Within PBE, MnAg (Pm-3m) (remark: not the ground state) is found to have a volume of 17.0 Å³ per atom.
AsPN2Cl4 (Cm) (+4.5% axial strain in the [010] direction) was studied in PET-MAD-S 1.6+D3(BJ) (machine-learned potential), where its volume equals 24.6 Å³ per atom.